Computed values

## polar orthorhombic Hf0.5Zr0.5O2 (space group Pca2₁), one Hf16Zr16O64 quasi-random supercell as a single-domain (001) film, equibiaxial strain of -2%, Voigt axes set with 1 on the long axis and 3 on the polarization vector counted from the fluorite structure
LDA results
remark: not checked against measurements
piezoelectric constant d33,f of a clamped film (along its normal): -2.47 pm/V

## the reaction Mo(NH3)Cl2* → Mo(NH2)Cl2* + H* on Mo/N-terminated β-Mo2N(001)
rev-vdW-DF2 results
remark: this method puts whole depositions too far uphill
reaction energy (each species adsorbed separately): -0.42 eV